Computed values

## neodymium antimonide (100) [Fm-3m] on an AlInAs2(100) [P-4m2] [zincblende (110)] substrate
r²SCAN+rVV10 with HSE06 band edges results
remark: this method failed a lab check: a barrier's change between two metals on one substrate; 4f levels left out
n-type barrier height: 0.520 eV
p-type barrier height: 0.878 eV

## InAlAs2(001) contacted by hafnium digermanide
r²SCAN with HSE06 band edges results
remark: this method failed a lab check: a barrier's change between two contacts on one III–V crystal; this method failed a lab check: a barrier's change between two nitrides or other such compounds on Si or Ge
n-type barrier height: 0.660 eV
p-type barrier height: 0.701 eV

## gold(100) [Fm-3m] on a KHgF3(100) [Pm-3m] substrate
r²SCAN+rVV10 with HSE06 band edges results
remark: this method failed a lab check: a barrier's change between two metals on one substrate
n-type barrier height: 0.934 eV
p-type barrier height: 1.23 eV

## Cmcm TiSi2(021) on F-43m AlP(110)
r²SCAN+rVV10 with HSE06 band edges results
remark: this method failed a lab check: a barrier's change between two metals on one substrate
n-type barrier height: 0.521 eV
p-type barrier height: 1.74 eV

## Zr2InN(0001) [P63/mmc] on a ScAl3C3(0001) [P63/mmc] substrate
r²SCAN+rVV10 with HSE06 band edges results
remark: this method failed a lab check: a barrier's change between two metals on one substrate
n-type barrier height: 0.614 eV
p-type barrier height: 0.116 eV

## P63/mmc Co(0001) on P3121 B2O3(01-11)
r²SCAN+rVV10 with HSE06 band edges results
remark: this method failed a lab check: a barrier's change between two metals on one substrate
n-type barrier height: 3.29 eV
p-type barrier height: 5.22 eV

## Pm-3n Mo3Ga(110) on Fm-3m HfO2(110), fit 2
r²SCAN+rVV10 with HSE06 band edges results
remark: this method failed a lab check: a barrier's change between two metals on one substrate
n-type barrier height: 1.60 eV
p-type barrier height: 3.83 eV

## Ag(111) on Nb2O5(100) (B-type pentoxide structure)
r²SCAN+rVV10 with HSE06 band edges results
n-type barrier height: 0.336 eV